Crystal  Space group  System  Theory  Remark  Result
monoclinic NaOH  -  F_{O} center, under +0.75% of biaxial strain in the (010) plane, 12.5% F  HSE06@PBE  -  calculated ε(lowest unoccupied) − ε(highest occupied) 2.669 eV; net magnetic moment of the simulation cell (spin only) 1 μ_B; maximum spin magnetic moment on a single atom 0.172 μ_B
ordered ScSbS1.5Te1.5  #8  2D sheet, 1 layer  PBE+D3(BJ)  -  energy of cleavage 0.38 J/m^2
RuPdSi4  R-3m  (11-20) surface, 4.0 Å film  DFT (PBE)  -  mean density of states in a window of roughly ±0.2 eV centred on E_F 0.311 states/eV per atom
SrTiSi2  #26  V_{Si}^{0} center (4-fold site), 32-atom cell  DFT (PBEsol)  -  average outward movement of the atoms coordinating the defect site -0.072 Å; maximum atomic displacement in the host lattice 0.108 Å
ordered Cd0.5Zn0.5S0.5Se0.5 (11-20)  #156  6.1 Å film  r2SCAN meta-GGA  -  E_vac − E_CBM 3.76 eV
Cd3SeS2 (1 1 0)  #36  18.8 Å film  Stillinger-Weber (force field)  -  surface formation energy 0.86 J/m^2
VPdNi  #44  -  DFT (PBE)  -  mean density of states in a window of roughly ±0.2 eV centred on E_F 0.923 states/eV per atom; mean carrier speed at the Fermi energy 3.266 10⁵ m/s
PdSi  #198  As_{Si} center, 1 in 16  r2SCAN meta-GGA  -  substitutional energy 0.32 eV
orthorhombic MgSiN2  Pna21  (100) surface, 10.6 Å film  DFT (PBEsol)  -  E_vac − E_CBM 2.63 eV
GeSb2Se4  -  neutral Se vacancy (site 4 of 4) in a sheet, 28-atom cell  DFT-LDA  doubtful  ionisation energy 4.90 eV
Sc2PdPtSb2  #115  -  DFT (PBE)  doubtful: the gap is so narrow that the bands may be inverted  electron band mass 0.82 m0
ordered WS0.5Se1.5  #10  2D sheet, 1 layer  DFT (PBE)  doubtful  E_vac − E_CBM 3.70 eV
MgZnO2  P4/mmm  N substituting for O (next to 4 Mg and 2 Zn), 1 in 16  DFT (PBEsol)  doubtful: the moment doesn't fit the electron count, so bands are partly filled on this k-mesh  net magnetic moment of the simulation cell (spin only) 0.614 μ_B; maximum spin magnetic moment on a single atom 0.137 μ_B
YAgSe2  P3m1  (11-20) surface, 6.2 Å film  HSE06@PBE  -  calculated bandgap 2.20 eV
B1 LiCl (1 1 0)  -  3.6 Å film  DFT (PBE)  -  ionisation energy 7.04 eV
MoC  -  slab model of the (11-20) surface, about 7 Å thick  r2SCAN meta-GGA  -  mean density of states in a window of roughly ±0.2 eV centred on E_F 0.413 states/eV per atom